Task: estimate the DFT (r2SCAN) result for $\mathrm{Nb_{Al}}$ in hexagonal Ta$_{2}$AlC [P6$_{3}$/mmc, #194].
Answer: Nb magnetic moment 0 μ_B, V$_{rel}$ 5.3 Å3, nearest Nb–Ta separation 2.88 Å and nearest Nb–Al separation 3.02 Å